When a Mo atom (in ClMoO2; bonded to 2 O and Cl, and to O of the surface) of reacted MoO2Cl2 (split into ClHMoO3 (with OH from the slab, with no bond to the surface) and Cl (on Zn)) on hydroxylated wurtzite ZnO(10-10) (OH_t 3.0 nm⁻², OH_br 3.0 nm⁻², H2O 3.0 nm⁻²) (areal coverage of 0.75 per square nanometer) is calculated with PBEsol ΔSCF on r2SCAN+rVV10 geometries (remark: not checked against measurements; other products may be lower; less sure, as electrons probably drifted into a level that the hole pulls down; less sure for a transition metal in a compound), the EB(Mo 3d5/2) − EB(Mo 3d5/2, Mo bonded to 2 O and 2 Cl in MoO2Cl2 gas) is -2.41 eV.